{"formula": "clean θ-TaN(0001) (Ta-terminated)", "case": "ordered monolayer of the thiol C18H38S (R-SH → RS* + ½ H2, R = octadecyl)", "xc": "r2SCAN+rVV10 on rev-vdW-DF2 geometries", "remark": "this kind of calculation missed its lab check", "packing density with the lowest energy per molecule (out of 3.84, 4.48 and 5.38) [molecules/nm²]": 3.84}
{"formula": "Si on Hf's site near the interface of orthorhombic Hf0.5Zr0.5O2(100) on amorphous SiO2", "case": "0.1 Å into the amorphous SiO2 from interface 1, at a site bonded to 6 O", "xc": "DFT-HSE06", "remark": "one site in one model; includes a wider rearrangement of the stack; not converged with the cell's size; this method missed its lab check; includes rebonding", "mass-weighted displacement ΔQ between the charge states (0/-2) [amu^½ Å]": 15.0}
{"formula": "gas-phase dissociative electron attachment e⁻ + BMe2(tBu) → BMe(tBu)⁻ + CH3", "xc": "CCSD(T)//ωB97X-D3(BJ)", "remark": "not checked against measurements", "thermochemical threshold energy at 0 K [eV]": 4.17}
{"formula": "breaking of the silicon-silicon bond in SiH(SiH3)F-SiH3 (a molecular model of silicon) by the OH⁻ ion in water", "case": "explicit solvation by 3 further H2O, 1 mol dm⁻³ etchant, by an associative mechanism", "xc": "PBE0-D3(BJ)/SMD//B3LYP-D4", "remark": "this method missed its lab check", "Gibbs energy barrier at 25 °C (largest rise from the reactants or any minimum reached first) [kJ/mol]": 32.2, "log10 of the Eyring rate per bond in s⁻¹ (25 °C, 1 mol/L of etchant)": 7.2}
{"formula": "gaseous Zn(OH)(dmap)", "case": "name: (1-dimethylamino-2-propoxo)(hydroxo)zinc", "xc": "G0W0@ωB97X-D3(BJ)//ωB97X-D3(BJ)", "binding energy of occupied level 1 (counted from the highest, with levels of like energy grouped) [eV]": 9.1}
{"formula": "C6H6* → c-[CCHCHCHCHCH]* + H* step on the Rh(100) slab", "xc": "RPBE//rev-vdW-DF2", "activation barrier from the adsorbed reactant [eV]": 1.45, "energy of the transition state relative to the gas-phase reactant [eV]": 0.25}
{"formula": "gas-phase reaction TiBr(OMe)3 → TiBr(OMe)2 + OMe", "xc": "a collision-limit estimate on CCSD(T)//PBE0-D3(BJ)", "remark": "not checked against measurements", "log10 of an upper bound on the high-pressure rate constant in s⁻¹ (200 °C)": -24.8, "log10 of an upper bound on the high-pressure rate constant in s⁻¹ (300 °C)": -17.1, "log10 of an upper bound on the high-pressure rate constant in s⁻¹ (400 °C)": -11.6}
{"formula": "β-Si3N4(0001) with 6.0 NH2/nm² and 6.0 NH/nm²", "case": "band of the antisymmetric N-H stretch of NH2 bonded to Si (one mode per cell) at the reacting site after the step N-H* + HfBr4 → N-HfBr3* + HBr, 1.5 nm² per periodic cell", "xc": "r2SCAN+rVV10", "remark": "not checked against measurements; the product may have lower forms", "infrared intensity (per cell, field normal to the surface) [km/mol]": 1.4}
{"formula": "wurtzite-type ZnO with sodium substituted on 4.17% and gallium on 4.17% of the cation sites", "case": "fully relaxed, one Zn44Na2Ga2O48 SQS, uniform switching through the layered hexagonal (P6_3/mmc) structure", "xc": "DFT-r2SCAN", "remark": "not checked against measurements", "switching barrier [meV per formula unit]": 106.6, "energy of the reversed state relative to the start, with the dopants left in place [meV per formula unit]": 1.8, "spontaneous polarization (half the charge switched along c) [μC/cm²]": 84.2}
{"formula": "m-HfO2", "case": "substitutional Er on the Hf site, [defect] = 1×10²⁰ cm⁻³, q = -1, ignoring scattering from mobile carriers", "xc": "PBEsol (partly with r2SCAN force constants) + T-matrix and Boltzmann transport", "remark": "the same calculation in r2SCAN missed its lab check on dopants that give free carriers; the host's anharmonic force constants fit less well than usual", "mean phonon-defect scattering rate from the mass change alone (1.5 THz) [ns⁻¹]": 0.0055, "mean phonon-defect scattering rate from the mass change alone (2 THz) [ns⁻¹]": 0.021, "mean phonon-defect scattering rate from the mass change alone (3 THz) [ns⁻¹]": 0.18, "mean phonon-defect scattering rate from the mass change alone (4 THz) [ns⁻¹]": 0.59, "mean phonon-defect scattering rate from the mass change alone (6 THz) [ns⁻¹]": 0.81, "mean phonon-defect scattering rate from the mass change alone (8 THz) [ns⁻¹]": 0.23}
{"formula": "dissociation of Mo(C6H6)(CO)3* into Mo(C6H6)(CO)2* and CO* on the Mo(110) surface precovered with CO at 9.1 nm⁻²", "case": "slab cell with a surface area of 1.75 nm²", "xc": "RPBE//rev-vdW-DF2", "remark": "the barrier may be too high, as the path starts above the reactants' lowest state", "activation barrier from the adsorbed reactant [eV]": 1.98, "energy of the transition state less that on the clean surface, both relative to the gas [eV]": 3.03}
{"formula": "CuAu-I ordered In0.5Ga0.5As", "sg": "P-4m2", "case": "complex formed by interstitial H and interstitial H, In and Ga in alternate (001) planes (the real alloy is mostly random), charge 0, Cs symmetry, local vibrational mode: the 4th highest of 4, mainly a rattling of the whole H2 molecule", "xc": "DFT-r2SCAN", "isotope shift of the harmonic wavenumber (D in place of H at both of the defect's H) [cm-1]": -173.1, "harmonic H/D wavenumber ratio (D in place of H at both of the defect's H)": 1.399}
{"formula": "Si2CN4", "sg": "Aea2", "case": "interstitial Ti", "xc": "DFT-HSE06", "distance from the Ti atom to its nearest neighbour, N (charge -3) [Å]": 2.01}
{"formula": "α-cristobalite SiO2(101) with a single-silanol density of 4.9 nm⁻²", "case": "reaction O-BF2* + H2O → O-BF(OH)* + HF (co-reactant's ligand exchange; following O-H* + BF3 → O-BF2* + HF; the grafted B is bonded to one O of the surface), A_cell = 1.63 nm²", "xc": "r2SCAN+rVV10", "remark": "charges from the smooth valence density", "Bader charge of the reacting B atom at the transition state [e]": 2.45, "Bader charge of the reacting F atom at the transition state [e]": -0.80}
{"formula": "amorphous gallium-zinc oxide (1:5 Ga:Zn)", "case": "O atom (bonded to 1 Ga and 3 Zn at 1.85 to 2.04 Å), pristine, quenched model 5", "xc": "r2SCAN with semicore states", "remark": "such values missed their lab check; a learned potential made the glass", "quadrupole coupling C_Q of ¹⁷O [MHz]": -2.38}
{"formula": "the reaction HCHO* → HCO* + H* on Ru(0001) precovered with 5.9 Cl per nm²", "case": "1.02 nm² cell", "xc": "harmonic transition-state theory on RPBE//rev-vdW-DF2", "log10 of the forward rate constant in s⁻¹ (200 °C)": 12.8, "log10 of the forward rate constant in s⁻¹ (300 °C)": 12.9, "log10 of the forward rate constant in s⁻¹ (400 °C)": 13.0, "log10 of the backward rate constant in s⁻¹ (300 °C, per site at unit coverages)": 7.3}